Li3BiHgS4 (lithium bismuth mercury sulfide) [Cm] by r2SCAN+rVV10 => density 5.00 g/cm³, energy above competing phases 42 meV/atom, cohesive energy 3.17 eV/atom
CaCuH3 (calcium copper hydride) [Pm-3m] by DFT (r2SCAN) => density 3.82 g/cm³, energy above competing phases 42 meV/atom, cohesive energy 2.96 eV/atom, states at Fermi level 0.04 per eV per atom
KFe2F6 (potassium iron fluoride) [P4/mmm] by r2SCAN+U => density 3.45 g/cm³, energy above competing phases 31 meV/atom, states at Fermi level 0.31 per eV per atom
intermetallic ThPt2 [P4/nmm], non-spin-polarized by DFT (r2SCAN) => density 16.22 g/cm³, cohesive energy 7.03 eV/atom, states at Fermi level 0.354 per eV per atom